Calculated properties

When SrPt3P (P4/nmm) is calculated with r2SCAN, the lowest plasmon frequency is 13.03 eV and the bandwidth of hyperbolic dispersion is 0.00 eV.

When Li3HfV2Se6 (C2/m) is calculated with HSE06, the theoretical direct band gap is 1.20 eV and the theoretical band gap including spin-orbit coupling is 1.17 eV.